When Li8MnO6 (space group R-3) is calculated with PBE+U, the a is 5.372 Å and the unit-cell edge length c is 14.87 Å.
When Sr₃Ti₂SnO₉ (space group P4/mmm) is calculated with MACE-MPA-0 (machine-learned potential), the volume per atom is 13 Å³ per atom.
We ran GGA-PBEsol on BAs (space group P6₃mc) (constrained to the BP lattice) and found that its average distance from each atom to its closest neighbor is 1.954 Å and its avg. NN distance at the As site (4 neighbors) is 1.958 Å.
When Zr₂IrAuSn₂ (space group R3m) is calculated with GGA-PBE (remark: doubtful: it includes the strain energy of another functional's geometry), the formation enthalpy is -0.7 eV/atom.